First-principles data

- GaAl₄B₅P₈As₂ in Cm: r2SCAN E_mix (ref. Al₂Ga₃P₄As and Al₂B₃P₄As, both R3m) 52.56 meV/atom